Computed values

1. LiNbO3-type GaFeO3 (R3c, rhombohedral): PBE+U (remark: not the ground state; doubtful: it includes the strain energy of another functional's geometry) energy relative to the composition-weighted average of Fe2O3 and Ga2O3 in their R-3c forms -242.7 meV per atom